- Si(111) with a monolayer of F (one on each outermost Si atom), etch step (*Si)3SiF + MeOH(g) → (*Si)3Si(OCH3) + HF(g) (MeOH replacing F), 1.15 nm² cell: transition-state theory on rev-vdW-DF2//r2SCAN+rVV10 (remark: r2SCAN+rVV10 missed its lab check on barriers) log10 of the rate of crossing the barrier in s⁻¹ (from the gas at 1 Torr, per free site, 25 °C) -6.2, log10 of the rate of crossing the barrier in s⁻¹ (from the gas at 1 Torr, per free site, 250 °C) -3.1, log10 of the rate of crossing the barrier in s⁻¹ (from the gas at 1 Torr, per free site, 600 °C) -1.3, log10 of the rate constant of crossing the barrier in s⁻¹ (from the adsorbed state, 25 °C) 0.9, log10 of the rate constant of crossing the barrier in s⁻¹ (from the adsorbed state, 250 °C) 5.8, log10 of the rate constant of crossing the barrier in s⁻¹ (from the adsorbed state, 600 °C) 8.4
- wurtzite-phase ZnO(0001), hydroxylated at 5.6 bridging OH per nm², with a subsequently adsorbed load of 1.8 HF per nm², removal of one surface atom as ZnF2(g), 1.08 nm² cell: r2SCAN+rVV10 (remark: not checked against measurements; a rebuilt layer, which a real surface needn't reach; an upper bound; the polar slab has an unscreened field) removal energy (at the easiest site found, with any ligands taken from the surface) 5.02 eV
- diffusion of the Co vacancy along the coincidence interface of Si-terminated CoSi2(111) with N-terminated wurtzite AlN(000-1), matched at 9:13 surface cells, rotated by 13.9°, AlN strained by 0.7% and 0.7%: RPBE (remark: the same calculation in r2SCAN missed its lab check; an idealized interface) segregation energy from the same defect in bulk CoSi2 (negative if bound) -1.18 eV
- bare Cu(111), surface Cu atom (bonded to 9 Cu, and to Ti of the adsorbate; 0.2 Å below the adsorbate-free surface's top heavy atom) beside intact adsorbed TiBr4, coverage 1.14 per nm²: PBEsol ΔSCF on r2SCAN+rVV10 geometries (remark: its lab check passed, but had no case like this) core-level Cu 2p3/2 binding energy (from the Fermi level, calibrated to one measured line) 933.21 eV, core-level Cu 2p3/2 binding-energy shift (relative to the substrate's own line) 0.40 eV
- gaseous Rh(NMe2), name: (dimethylamido)rhodium: B2GP-PLYP-D3(BJ)//ωB97X-D3(BJ) (remark: not checked against measurements) vertical ionization energy 6.82 eV, vertical electron affinity 0.51 eV, adiabatic electron affinity 0.58 eV, anion vertical detachment energy 0.71 eV
- α-PbO2-structured TiO2 with 2 La_Ti and 1 Mo_Ti substitutions in 8 formula units, lowest arrangement found, stress-free: r2SCAN+rVV10 (remark: this method missed its lab check; the rutile cell is partly reconstructed; the α-PbO2-type cell is partly reconstructed; these methods wrongly put other TiO2 phases below rutile; the α-PbO2-type cell's phonons weren't tested) energy relative to the rutile phase -258.2 meV per formula unit
- single Rh adatom at a B-type step on Rh(111) with 50% Sb in the edge row, at every other site: GGA-PBEsol (remark: the same calculation in r2SCAN+rVV10 missed its lab check on metal adatoms; the adatom is metastable, as it's lower once it enters or rearranges the surface; the added element's arrangement is assumed) adsorption energy at the step's foot, from the free atom (negative if bound) -5.776 eV
- reactant complex of the gas-phase reaction Hf(CH3O)3Cp + SiH(OSiH3)3 → Hf(Si(OSiH3)3)(CH3O)2Cp + CH3OH, singlet; second reactant: a molecular model of a hydride; surface modeled: silica: PBE0-D3(BJ)//ωB97X-D3(BJ) (remark: not checked against measurements) enthalpy at 298 K relative to the separated reactants -48.2 kJ/mol
- adsorbate-free Ir(111), surface Ir atom (bonded to 9 Ir, and to Cl and W of the adsorbate; 0.2 Å above the adsorbate-free surface's top heavy atom; one of 2 alike) beside reacted WCl6 (split into Cl5W (on Ir) and Cl (on Ir)), coverage 0.98 per nm²: r2SCAN on r2SCAN+rVV10 geometries (remark: other products may be lower) Bader charge of Ir (ground state) -0.01 e, Bader charge of Ir (with the core hole, counting its charge) -0.16 e
- wz-AlN with a cation-site In concentration of 33.3%, (0001) film at +3% biaxial strain, one quasi-random Al32In16N48 cell, uniform polarization reversal through the layered hexagonal structure: r²SCAN (remark: the same calculation in r2SCAN+rVV10 missed its lab check; real films switch at far lower fields) intrinsic coercive field from the path's steepest slope (forward) 28.3 MV/cm, intrinsic coercive field from the path's steepest slope (backward) 28.8 MV/cm
- clean ruthenium (0001) surface, reaction [C5H7O2]* + MoCl5 → Cl* + [C5H7O2]MoCl4* at a full inhibitor layer of acetylacetone (enol) (bound by Hacac → C5H7O2* + ½ H2; 2.5 per nm²), 1.57 nm² cell, gas at 10 Pa: transition-state theory on rev-vdW-DF2//r2SCAN+rVV10 (remark: not checked against measurements; from a constrained structure, not a true saddle; the adsorbed precursor is ionized, so this holds only at about one per cell; the top may be a constrained point on the way into the layer; with estimated vibrations) Arrhenius activation energy of the reaction from the adsorbed state (400 °C) 0.61 eV, log10 of the rate constant of the reaction from the adsorbed state in s⁻¹ (400 °C) 7.6, log10 of the forward rate per site in s⁻¹, ignoring the reverse reaction (400 °C) 4.1
- 4H-silicon carbide, titanium interstitial defect, 4H polytype, charge 0, spin 1, about Cs symmetry, nucleus: Ti with 6 C at 2.13 to 2.36 Å and 6 Si at 2.20 to 2.46 Å, part of the defect and with the most spin: r2SCAN on HSE06 geometries (remark: not checked against measurements; the ground state is unsure) quadrupole coupling eQVzz/h of ⁴⁷Ti 15.1 MHz
- gaseous SiHFCl2, name: dichlorofluorosilane: binary-encounter-Bethe (BEB) theory on Hartree-Fock orbitals with an ωB97M-V threshold (remark: not checked against measurements) electron-impact ionization rate coefficient (Maxwellian electrons, kT = 2 eV) 8.4e-17 m³/s, electron-impact ionization rate coefficient (Maxwellian electrons, kT = 3 eV) 1e-15 m³/s, electron-impact ionization rate coefficient (Maxwellian electrons, kT = 5 eV) 8.9e-15 m³/s, electron-impact ionization rate coefficient (Maxwellian electrons, kT = 10 eV) 5.6e-14 m³/s
- interstitial H near the interface of amorphous HfO2 on amorphous InGaZnO4, 1.3 Å into the amorphous HfO2 from interface 1, bonded to 1 O at charge +1, bonded to 2 Hf at charge -1: TASK (remark: one site in one model; one charge is only metastable; includes a wider rearrangement of the stack; its depth differs with its charge; the same calculation in HSE06 missed its lab check) transition level above valence band of amorphous InGaZnO4 (+1/-1) 3.05 eV
- fragmentation of adsorbed SiBr3CH3 into SiBr3 and CH3 adspecies on Si-terminated t-WSi2(112): RPBE//rev-vdW-DF2 (remark: not checked against measurements) reaction energy (each species adsorbed separately) -1.19 eV
- clean tungsten (110) surface, (cyclopentadienyl)tris(dimethylamido)hafnium adsorbed on a full inhibitor layer of CF3COOH (bound by CF3COOH → C2OF3* + O* + ½ H2; 3.4 per nm²), less one molecule per cell,, 1.48 nm² cell, gas at 10 Pa: transition-state theory on optB88-vdW//r2SCAN+rVV10 (remark: not checked against measurements; with estimated vibrations) log10 of the equilibrium fractional coverage by the intact molecule, ignoring reactions (250 °C) -4.2
- alpha-Al2O3 (space group R-3c), Mg on Al's site next to interstitial H, charge 0, C1 symmetry, local vibrational mode: the highest of 3, mainly a stretch of O-H: HSE06 at r2SCAN's lattice (remark: rough, as the stretch pulls hard on its neighbours) harmonic wavenumber 3191 cm-1
- the reaction CH3C(O)CHCCH* → CH3CCHCCH* + O* on Mo(321): non-spin-polarized r2SCAN+rVV10//rev-vdW-DF2 in VASP (remark: the same calculation in rev-vdW-DF2 missed its lab check; these minima needn't be the lowest) forward barrier from the local minimum just before the transition state 0.103 eV, reverse barrier from the local minimum just after the transition state 0.760 eV
- reaction CuI* + H* → Cu* + HI* on Al-terminated θ-CuAl2(001): harmonic transition-state theory on RPBE//rev-vdW-DF2 (remark: a lower path, on which other bonds change too, may exist; only an estimate, as no saddle converged) log10 of the forward rate constant in s⁻¹ (200 °C, per site at unit coverages) -5.5, log10 of the forward rate constant in s⁻¹ (300 °C, per site at unit coverages) -2.3, log10 of the forward rate constant in s⁻¹ (400 °C, per site at unit coverages) 0.0
- model Ru native oxide: disordered RuO2 overlayer on Ru(0001), 3.8 OH per nm², reaction O-H* + Hf(NMe2)4 → O-Hf(NMe2)3* + HNMe2 (Hf(NMe2)4 = tetrakis(dimethylamido)hafnium) at a full inhibitor layer of (dimethylamino)trimethylsilane (bound by SiMe3(NMe2) + H* → SiC3H9* + C2H7N; 2.5 per nm²), 1.57 nm² cell, gas at 10 Pa: transition-state theory on rev-vdW-DF2//r2SCAN+rVV10 (remark: not checked against measurements; a surface atom is drawn up, over an unknown barrier; from a constrained structure, not a true saddle; its electronic state is in doubt; one patch of a glass that a learned potential made; the top may be a constrained point on the way into the layer; with estimated vibrations) Arrhenius activation energy of the reaction from the adsorbed state (250 °C) 1.26 eV, log10 of the rate constant of the reaction from the adsorbed state in s⁻¹ (250 °C) -2.2, log10 of the reverse rate constant in s⁻¹ (250 °C) 1.0, log10 of the reaction probability per collision (250 °C) -16.5
- non-crystalline Ta2O5 with 4.7 OH groups per square nanometre and Ru(EtCp) grafted onto O by reaction of 1,1′-diethylruthenocene with a surface O-H group (EtCpH eliminated), reaction Ru(EtCp)* + H2 → RuH(EtCp)* + H* (with that H on an atom that held the fragment), 1.27 nm² cell: r2SCAN+rVV10 (remark: one patch of a glass that a learned potential made; the slab has a lower form) Bader charge of the reacting O atom at the transition state -1.22 e, Bader charge of the reacting Ru atom at the transition state 0.69 e
- dimerized Ge(100)-(2×1) with each dimer atom's dangling bond saturated by one H, ordered monolayer of the alkyne C6H10 (Ge-H* + R-C≡CH → Ge-CH=CHR*, R = butyl), 3.13 molecules per nm², 1 per cell: BEEF-vdW on rev-vdW-DF2 geometries (remark: this kind of calculation missed its lab check; such changes were mostly too negative) change in work function on coating (the step in the vacuum level, with no band bending) -0.81 eV
- electron-induced heterolytic cleavage AlOF → AlF⁺ + O⁻ in the gas phase: PBE0-D3(BJ)//ωB97X-D3(BJ) (remark: not checked against measurements) thermochemical threshold energy at 0 K 12.18 eV
- a-SiBCN (8 at.% H, Si28B24N54C8H10 supercell), reaction B-C + H2O → B-OH + H-C of one molecule with one B-C bond, at one 1.59 Å bond picked for a low transition state, with the attacked B bonded to 2 N and 1 C, and the leaving C to 3 B and 1 Si at angles of 99°, 116° and 126° to the bond: transition-state theory on r2SCAN+rVV10 (remark: not checked against measurements; the glass is a bond-switching model; this glass's gap and easiest reactions may be those of defects; may be several orders of magnitude too high; no tunnelling or back reaction) log10 of the rate constant in s⁻¹ (once the molecule is beside the bond, 25 °C) -1.4, log10 of the rate per bond in s⁻¹ (in equilibrium with the gas at 1 bar, 25 °C) -1.4
- Sc–Cs pair (neutral atoms, isolated), lowest electronic state found, the interaction energy over the bare nuclei's repulsion: scalar-relativistic r2SCAN (remark: not checked against measurements) screening function (1.2 Å apart) 0.00637, screening function (1.3 Å apart) 0.00488, screening function (1.4 Å apart) 0.00373, screening function (1.5 Å apart) 0.00284, screening function (1.6 Å apart) 0.00215, screening function (1.8 Å apart) 0.00120
- HfN(100), Hf/N-terminated: CH* → C* + H*: rev-vdW-DF2 (remark: the program warned about an electronic state) C-H distance in the transition state (breaking bond) 1.86 Å, magnitude of the transition state's imaginary frequency (rigid slab) 905 cm-1, net Bader charge on the adsorbate in the transition state -0.72 e, zero-point correction to the forward barrier -0.17 eV
- Pb2ZrTiO6 (PZT 50/50) (space group R3m, no. 160), lead-site copper, on the 3a site with 9 O neighbours at a mean 2.77 Å: r²SCAN distance from the Cu atom to its nearest neighbour, O (charge -3) 2.03 Å, displacement of the Cu atom from the lattice site (charge -3) 1.54 Å
- α-cristobalite SiO2(101) surface with 4.9 single silanol groups per nm², C atom (in C4H12N2Si; bonded to 3 H and N; one of 3 alike) of the adsorbed product of the step O-SiH(NMe2)2* + H → O-SiH(NMe2)(NMeCH2)* + H2 (earlier: SiH(NMe2)3 binds at O-H and loses NMe2 as HNMe2), coverage 0.61 per nm²: PBEsol ΔSCF on r2SCAN+rVV10 geometries (remark: not checked against measurements; the product may have lower forms) core-level C 1s binding-energy shift (relative to C bonded to 3 H and N in gaseous SiH(NMe2)3) 0.13 eV
- bare (100) face of TiN, bis(cyclopentadienyl)dimethylhafnium adsorbed, 1.16 nm² cell: r2SCAN+rVV10 (remark: not checked against measurements) molecular adsorption energy (negative if bound) -1.00 eV
- gas-phase dissociation Pd(acac)2 → Pd(acac) + acac, acac: acetylacetonato: PBE0-D3(BJ)//ωB97X-D3(BJ) (remark: not checked against measurements) bond dissociation energy at 0 K 3.44 eV
- the gas-phase dissociative ionization e⁻ + BH2(NEtMe) → BH2 + NEtMe⁺ (rearranged) + 2 e⁻: ωB97M-V//ωB97X-D3(BJ) (remark: not checked against measurements) thermochemical threshold energy at 0 K 10.84 eV
- O3 adsorbate on the (110) face of chlorinated rutile TiO2, 2.6 terminal Cl/nm² and 2.6 bridging Cl/nm², coverage 0.87 per nm², intact: HSE06-D3//r2SCAN+rVV10 (remark: not checked against measurements; depends on the slab's thickness) adsorption energy (negative if bound) -0.54 eV